formula & space group & case & functional & remark & result \\
\hline
hexagonal Li$_2$Ba$_2$SbAs & P$\bar{6}$m2 & vacancy on the Sb sublattice & HSE & further charges may be stable & (+2/+1) charge transition level above the VBM 0.42 eV; (+2/+1) charge transition level below the CBM 0.92 eV; (+1/0) charge transition level above the VBM 1.33 eV; (+1/0) charge transition level below the CBM 0.01 eV \\
(21$\bar{3}$4)-oriented rhombohedral Mg$_3$WO$_6$ surface & R$\bar{3}$ & top layer MgO, then MgO$_2$ and MgW$_2$O$_5$ & r²SCAN & - & occupied surface-state energy relative to the VBM 1.58 eV; bulk CBM minus lowest unoccupied surface-state energy 0.27 eV; directionally averaged tensile surface stress 1.0 N/m \\
FePd2 & I4/mmm & (001) surface, ending in Pd over Fe & r²SCAN & - & surface energy γ 1.4 J/m2 \\
SrNiF6 & R-3m & (11-20) surface, ending in 2 F over SrNiF2, from the bulk band edges & HSE & - & ionisation energy 10.9 eV \\
MgPd2PtO6 & Cmmm & Mg vacancy, in equilibrium with the phases into which the crystal would decompose & r²SCAN with HSE06 band edges & - & defect formation energy at mid-gap 2.07 eV \\
tetragonal Mg$_2$HgCdSe$_4$ & I$\bar{4}$2m & self-trapped hole & r²SCAN+rVV10 & no self-trapped carrier was found & trapping energy 0.00 eV \\
monoclinic zirconium(IV) oxide & P2$_1$/c & pair made of a substitutional Ta impurity at the Zr site and a substitutional Ga impurity at the Zr site & PBE0 & some electrons of Ga_Zr–Ta_Zr(-3) may be the host's own & metastable (-2/-3) charge transition level above the VBM 5.54 eV \\
KTP-type RTP & - & substitutional Cl impurity at the O site, site 4a: 0.22 0.55 0.68 & HSE & - & (+1/0) charge transition level above the VBM 3.56 eV; (+1/0) charge transition level below the CBM 1.22 eV \\